Calculated properties

Formula	Symmetry	System	Theory	Result
ordered Sn0.4Ge0.6Se	Immm, No. 71	+3% biaxial strain in the (001) plane	r2SCAN	a-axis lattice constant 4.195 angstrom; unit-cell parameter b 5.971 angstrom; cell length c 20.16 angstrom; ρ_calc 5.592 g cm⁻³; average nearest-neighbor distance 2.871 angstrom; shortest Ge–X distance (X in the first shell) 2.840 angstrom
NiPtAu2Ag4	Pm	-1.5% biaxial strain in the (001) plane	r2SCAN	a-axis lattice constant 4.790 angstrom; unit-cell parameter b 2.815 angstrom; cell length c 9.617 angstrom; ρ_calc 14.05 g cm⁻³; average nearest-neighbor distance 2.761 angstrom; shortest Au–X distance (X in the first shell) 2.746 angstrom
Sn3Ta2S6Se4	P3m1, No. 156	at 0.5 GPa	r2SCAN+rVV10	a-axis lattice constant 3.601 angstrom; cell length c 29.98 angstrom; ρ_calc 6.047 g cm⁻³; average nearest-neighbor distance 2.564 angstrom; shortest Sn–X distance (X in the first shell) 2.554 angstrom; longest Sn bond length in the first coordination shell 2.652 angstrom
La3Mg4Lu intermetallic	P4/mmm, No. 123	-	r2SCAN	a-axis lattice constant 3.884 angstrom; cell length c 15.86 angstrom; ρ_calc 4.781 g cm⁻³; average nearest-neighbor distance 3.359 angstrom; shortest La–X distance (X in the first shell) 3.422 angstrom; longest La bond length in the first coordination shell 4.103 angstrom